Within r2SCAN+rVV10, initially bare tetragonal SrTiO3(001), TiO2-ended, after replacing 7.4 O per nm² by 2 F each (1.21 nm² cell) (remark: a rebuilt layer, which a real surface needn't reach; the slab may be too thin) is found to have a shift of the vacuum level from the unmodified surface (against the potential deep in the slab) of -0.02 eV.